Calculated properties

IrPd₂Te₆ (space group P-31m, #162) was studied in r2SCAN meta-GGA, where its lattice constant a equals 6.994 Å and its lattice constant c equals 5.328 Å.
Within PET-OMat-S (machine-learned potential), the (110) surface of Cr2Mn3Al (space group P4/mmm) (7.9 Å film) is found to have a surface energy of 2.48 J/m2.
A V_Rb (q = 0) center in Rb₂PdF₃Br (space group Amm2, #38) (28-atom cell) was studied in DFT (PBEsol), where its net spin moment of the cell equals 1 μB and its largest spin moment on one atom equals 0.153 μB.
Within r2SCAN meta-GGA, Ag₇In₂Sn (space group Cm, #8) is found to have a mean distance from Sn to its 12 nearest neighbours of 3.018 Å and a mean distance from In to its 12 nearest neighbours of 2.992 Å.
Within WC, A15 Mo₃Si is found to have a density of states within about 0.4 eV of the Fermi level of 0.492 states/eV per atom.
A (010)-oriented surface of BaPd₂SnSb (space group P2₁/m, #11) (7.0 Å film) was studied in PBEsol+DMFT, where its largest lasting moment of a d shell in the paramagnet equals 0.026 μB, its largest instantaneous moment of a d shell equals 0.669 μB and its mass enhancement of the quasiparticles equals 1.010.
The (110) surface of Ca2Ti3O8 (space group C2/m) (10.4 Å film) was studied in BEEF-vdW, where its ionization energy equals 6.31 eV.
Within MGGAC, a (110)-oriented surface of SrCuTaS₄ (space group P2₁/m, #11) (9.2 Å film) is found to have an electron affinity of 4.72 eV.
A (0001) thin film of NbRu₃ (about 9 Å thick, with Co for the outermost Ru) was studied in DFT (PBEsol), where its spin polarisation near the Fermi level equals -16.39 % and its largest spin moment on one atom equals 1.217 μB.
Within DFT-LDA, a (001)-oriented surface of Sr₃MgIn (space group Cmcm, #63) (11.5 Å film) (remark: doubtful: it includes the strain energy of another functional's geometry) is found to have a surface energy of 0.68 J/m2.
Within r2SCAN meta-GGA, Zr₃Fe₂Ir (space group P4/mmm, #123) is found to have a volume of 16.9 Å³/atom.
ZrRu₂Si₂ (space group I4/mmm, #139) was studied in r2SCAN meta-GGA, where its volume equals 15.5 Å³/atom.